{"formula": "bare Ta(110)", "case": "surface Ta atom (bonded to 10 Ta, and to 2 C of the adsorbate; 0.1 Å above the adsorbate-free surface's top heavy atom) beside intact adsorbed HfCp(NMe2)3, coverage 0.81 per nm²", "xc": "PBEsol ΔSCF on r2SCAN+rVV10 geometries", "remark": "its lab check passed, but had no case like this; partly dissociated, with a bond stretched by over 18%", "Ta 4f7/2 BE (vs. EF, one-point calibration to experiment) [eV]": 22.19, "binding energy offset of the tantalum 4f7/2 photoemission peak from the substrate's own peak [eV]": 0.62}